Simulation summary

Formula	Case	Theory	Remark	Infrared intensity (per cell, field normal to the surface) [km/mol]
(0001)-oriented β-Si3N4 with 6.0 NH2 and 6.0 NH surface species per nm²	band of the umbrella of CH3 bonded to N (one mode per cell) at the reacting site after the step N-Hf(NH2)(NEtMe)2* + NH3 → N-Hf(NH2)2(NEtMe)* + HNEtMe (earlier: Hf(NEtMe)4 binds at N-H and loses NEtMe as HNEtMe, then NH3 replaces the grafted group's NEtMe with NH2, releasing HNEtMe), 1.5 nm² cell	r2SCAN+rVV10	not checked against measurements; the product may have lower forms	0.1
a-InGaZnO4 (6.9 OH/nm²)	band of the Ga-O stretch of O bonded to Ga and Si (the higher in wavenumber of 2 such; one mode per cell) at the reacting site after the step O-H* + O-Si(SiCl3)Cl2* → (O)2Si(SiCl3)Cl* + HCl (earlier: Si2Cl6 binds at O-H and loses Cl as HCl; SiCl3 = trichlorosilyl), 1.2 nm² cell	r2SCAN+rVV10	not checked against measurements; one small patch, and a learned potential made the glass; the product may have lower forms	48
OH-terminated α-cristobalite SiO2(101) with 4.9 single Si-OH groups per nm²	band of the bend of OH bonded to Si (the highest in wavenumber of 3 such; one mode per cell) at the reacting site before the step Sn-O-H* + HfCl4 → Sn-O-HfCl3* + HCl (earlier: SnCl4 binds at O-H and loses Cl as HCl, then H2O replaces the grafted group's Cl with OH, releasing HCl (three times)), 1.6 nm² cell	DFT (PBEsol)	not checked against measurements	17
Si(110) surface with all other sites capped by H	band of the bend of GeH bonded to Ge and two Si (2 modes per cell) at the reacting site after the step GeH4(g) → GeH3* + H* (at two bonded surface atoms (bare Ge and bare Ge)), 1.3 nm² cell	r2SCAN+rVV10	not checked against measurements; the product may have lower forms	1.0
Ir(111), with a quarter layer of O in fcc hollows (2×2)	band of the wag of CH2 bonded to C and Ir (one mode per cell) at the reacting site after the step Ru(EtCp)2 → C14H17Ru* + H* (Ru(EtCp)2 dissociates at a C-H bond of an ethyl's CH3), 1.0 nm² cell	r2SCAN+rVV10	not checked against measurements; the product may have lower forms	0.1
H-passivated Ge(111) surface with one H bonded to each top-layer Ge	band of the rock of CH3 bonded to N (the 2nd highest in wavenumber of 3 such; 3 modes per cell) at the reacting site after the step Ge-H* + Hf(NMe2)4 → Ge-Hf(NMe2)3* + HNMe2, 1.2 nm² cell	r2SCAN+rVV10	not checked against measurements; the product may have lower forms	4.6
pristine Ru(0001)	band of the antisymmetric C-H stretch of CH3 bonded to three Ru (one mode per cell) at the reacting site before the step Me* + H* → CH4 (earlier: CH4 dissociates at a bond to H), 1.0 nm² cell	rev-vdW-DF2	not checked against measurements	0.0
hydroxylated m-HfO2(-111) (2.3 terminal OH and 2.3 μ-OH per nm²)	band of the O-H stretch of OH bonded to Hf (one mode per cell) at the reacting site before the step OH* + MeSO3H → O3SMe* + H2O, 1.3 nm² cell	r2SCAN+rVV10	not checked against measurements	13
hydroxylated monoclinic ZrO2(001) slab carrying 7.5 bridging OH groups per square nanometer	band of the Hf-Cl stretch of Cl bonded to Hf (2 modes per cell) at the reacting site after the step O-H* + HfCl4 → O-HfCl3* + HCl, 1.1 nm² cell	rev-vdW-DF2	not checked against measurements; the product may have lower forms; less sure, as it couples to atoms that were held	23
adsorbate-free α-Al2O3(0001)	band of the Hf-O stretch of O bonded to Al and Hf (mixed with the antisymmetric Al-O stretch of O bonded to three Al and Hf; Al-O stretch of O bonded to three Al and Hf; one mode per cell) at the reacting site after the step HfCl3* → HfCl2* + Cl* (earlier: HfCl4 dissociates at its bond to Cl), 1.4 nm² cell	r2SCAN+rVV10	not checked against measurements; other bonds also changed, which the equation doesn't show; the product may have lower forms; less sure, as it couples to atoms that were held	51
adsorbate-free GaN(10-10)	band of the antisymmetric C-H stretch of CH3 bonded to N (4 modes per cell) at the reacting site after the step SiMe3(NMe2) → SiMe3* + NMe2*, 1.0 nm² cell	DFT (PBEsol)	not checked against measurements; the product may have lower forms	53
saturated AlN(10-10) with one Al–NH2 bond per topmost Al and one N–H bond per topmost N	band of the scissor of NH2 bonded to Al (the higher in wavenumber of 2 such; 2 modes per cell) at the reacting site after the step N-H* + N-Hf(NH2)3* → (N)2Hf(NH2)2* + NH3 (earlier: HfCl4 binds at N-H and loses Cl as HCl, then NH3 replaces the grafted group's Cl with NH2, releasing HCl (three times)), 0.9 nm² cell	r2SCAN+rVV10	not checked against measurements; the product may have lower forms	19